## free-standing (001) slab of polar orthorhombic (Pca21) ZrO2 with 7 cation layers, polar axis [001], no adsorbates, faces labeled by the initial (as-cut) polarization direction
r²SCAN+rVV10 results
remark: not checked against measurements; the film left that phase as it relaxed, and what it became depends on the search
effective coordination number (ECoN) of cation layer 1 from the positive polar face: 4.7
effective coordination number (ECoN) of cation layer 2 from the positive polar face: 5.8
effective coordination number (ECoN) of cation layer 3 from the positive polar face: 6.3
effective coordination number (ECoN) of cation layer 4 from the positive polar face: 6.5
effective coordination number (ECoN) of cation layer 5 from the positive polar face: 6.5
effective coordination number (ECoN) of cation layer 6 from the positive polar face: 6.2

## slab model of the tetragonal Hf0.5Zr0.5O2 (110) surface (P42/nmc, free-standing, 8 cation layers), indexed on a 3.6 × 3.6 × 5.2 Å cell, Hf and Zr in alternate planes, in-plane lattice relaxed, with areas as cut, bare
r²SCAN+rVV10 results
remark: not checked against measurements
eff. coordination no., cation layer 1 from the surface, avg. of both faces: 4.8
eff. coordination no., cation layer 2 from the surface, avg. of both faces: 6.3
eff. coordination no., cation layer 3 from the surface, avg. of both faces: 6.9
eff. coordination no., cation layer 4 from the surface, avg. of both faces: 7.0

## a free-standing (11-20) film of 6 cation layers cut from α (corundum, R-3c) Al2O3, indexed on a 4.8 × 4.8 × 13.0 Å cell, with 4 H2O taken up on each face per 36 Å² cell
r²SCAN+rVV10 results
remark: not checked against measurements; some molecules are loosely bound and turn easily; sensitive to the arrangement of H
ECN of cation layer 1 from the higher-vacuum-level face: 5.8
ECN of cation layer 2 from the higher-vacuum-level face: 5.8
ECN of cation layer 3 from the higher-vacuum-level face: 5.8
ECN of cation layer 4 from the higher-vacuum-level face: 5.8
ECN of cation layer 5 from the higher-vacuum-level face: 5.8
ECN of cation layer 6 from the higher-vacuum-level face: 5.8

## free-standing (111) slab of polar orthorhombic (Pca21) HfO2 with 4 cation layers, polar axis [001], no adsorbates
r²SCAN+rVV10 results
remark: not checked against measurements
effective coordination number (ECoN) of cation layer 1 from the positive polar face: 5.6
effective coordination number (ECoN) of cation layer 2 from the positive polar face: 6.7
effective coordination number (ECoN) of cation layer 3 from the positive polar face: 6.7
effective coordination number (ECoN) of cation layer 4 from the positive polar face: 5.7

## 7-cation-layer rutile (P42/mnm) GeO2(001) slab in vacuum, without adsorbed species
r²SCAN+rVV10 results
remark: not checked against measurements
eff. coordination no., cation layer 1 from the surface, avg. of both faces: 4.0
eff. coordination no., cation layer 2 from the surface, avg. of both faces: 5.8
eff. coordination no., cation layer 3 from the surface, avg. of both faces: 6.0
eff. coordination no., cation layer 4 from the surface, avg. of both faces: 6.0